When orthorhombic ReMo3S8 in Pmm2, orthorhombic is calculated with PBE+D3(BJ), the unit cell dimension a is 3.135 Å, the b is 12.06 Å, the lattice parameter c is 5.456 Å, the mass density is 5.881 g/cm^3 and the average nearest-neighbor distance is 2.391 Å. We ran DFT (PBEsol) on orthorhombic ordered Si0.5Ge0.5 in Imm2, orthorhombic and found that its unit cell dimension a is 3.917 Å, its b is 6.773 Å, its lattice parameter c is 6.781 Å, its mass density is 3.719 g/cm^3, its average nearest-neighbor distance is 2.377 Å and its d_min(Si–first shell) is 2.367 Å. When orthorhombic MgNaPO3 in Cmcm, orthorhombic is calculated with MACE-MPA-0 (machine-learned potential) (remark: without LO-TO splitting), the highest Γ-point phonon frequency is 794 cm^-1. When trigonal AlGaInP3 in P3m1, trigonal is calculated with DFT (PBEsol), the theoretical lowest direct bandgap is 1.078 eV.